Computed values

Li2HgSc2Te5 in R3m | r2SCAN+rVV10 | static relative permittivity: 21.8
Mn4FeIr3 in P4/mmm | r2SCAN | mean atomic volume: 13.5 Å3/atom